transition-state theory on r²SCAN+rVV10 (no better than guessing on published processes) gives the initial uptake of MoOCl4 after the inhibitor butylphosphonic acid (100 Pa; a full layer wherever it stays) on clean Mo(110) vs. amorphous SiO<sub>2</sub> with 4.1 OH/nm² (precursor pressure at the surface 10 Pa) (remark: this method missed its lab check on sticking probabilities; first steps on ideal surfaces, not a film's selectivity; one patch of a glass that a learned potential made; the slab has a lower form; this approach missed its lab check on selectivity; uptake on SiO2 is rough) a log10 of the ratio of the uptake rate on Mo(110) to that on SiO<sub>2</sub> at 250 °C of 6.7.